DFT results

HSE06 gives a Ge DB backed by three O atoms near the Ge(110)/GeO$_2$ interface (2.0 Å into the amorphous GeO2 from interface 2) (remark: one site in one model; this method missed its lab check) a vertical level above valence band of Ge (charge -1 to 0) of -0.24 eV, a relaxation energy after the vertical transition (charge -1 to 0) of 0.82 eV and a mass-weighted displacement ΔQ between the charge states (0/-1) of 3.6 amu^½ Å.